Calculated properties

ordered In0.75Ga0.25P0.5Sb0.5 [Pmm2]; HISS+SOC; calculated smallest direct gap 0.627 eV; hole mass (harmonic mean over directions) 0.111 m_e
VHfSc2O [P4/mmm]; DFT-PBEsol (remark: not the ground state); bulk modulus 122 GPa
Mo3V4Zr [P4/mmm]; DFT-PBEsol; density of states within about 0.2 eV of the Fermi level 1.236 states/eV per atom
HfPtAgCu [I-4m2]; DFT-PBEsol; bulk modulus 178 GPa
ordered In0.5Ga0.5P0.25As0.75 [R3m], under an applied pressure of 2 GPa; DFT-r2SCAN; volume 24.2 Å³ per atom
ordered Sn0.125Si0.875 [Cm], ε_biax = -1.6% in the (001) plane; GW (G0W0@HSE06); calculated smallest direct gap 1.173 eV
Ca2InCuP2 [P-6m2], on the lattice of Ca2AuCuP2; DFT (LDA); density of states within about 0.2 eV of the Fermi level 0.452 states/eV per atom
AlTi2TaB [P4/mmm]; DFT-r2SCAN (remark: without LO-TO splitting); top optical phonon 736 cm⁻¹
BiLaNa2TeS3 [Pm], ε_[001] = +0.5%, uniaxial; DFT-r2SCAN; longest distance from Bi to its first shell of neighbours 3.055 Å; mean transverse strain -0.161 %
Ru5TaSi4 [P4/mmm], under an applied pressure of 2 GPa; DFT-r2SCAN; change in volume -0.698 %
CaGeTe2 [P4/mmm]; RPA@r²SCAN; energy of formation -0.86 eV per atom
LiNbSO6 [R3]; DFT-PBEsol (remark: doubtful: two programs disagree under PBEsol); energy of formation -1.78 eV per atom